When the W_{Sb} defect in barium metaantimonate (BaSb2O6) (No. 162) is calculated with r2SCAN with HSE06 band edges, the (0/+1) donor level above the valence band is 3.75 eV and the (0/+1) donor level below the conduction band is 1.08 eV.